DFT results

Adsorbed atomic O on the (100) surface of Cu in Fm-3m (unreconstructed, with the step along [011], on the vicinal (9 -1 1) surface with terraces 11.4 Å wide, one O per 7.6 Å of step, with O at the step, bonded to 2 Cu of the step's edge and 2 Cu of the terrace) was studied in GGA-PBEsol (remark: not checked against measurements; sensitive to the k-mesh), where its ΔE vs. lowest-energy terrace site equals -0.01 eV.